DFT results

aluminum nitride, titanium on the aluminum site paired with hafnium on the aluminum site (Ti_Al–Hf_Al), charge 0, spin 1, about C1 symmetry, nucleus: Al with 4 N at 1.86 to 1.91 Å, 3.2 Å from the atom with the most spin
functional: PBEsol on HSE06 geometries
remark: the isotropic part lacks core polarization
isotropic ²⁷Al HFCC: 10.4 MHz
²⁷Al dipolar hyperfine coupling b (A_∥ = a_iso + 2b): 0.75 MHz